First-principles data

Calculations on a neutral C interstitial in Ge7C (space group C2/m) (32-atom cell) with GGA-PBEsol yield a DOS within ~0.4 eV of EF of 0.183 states/eV per atom.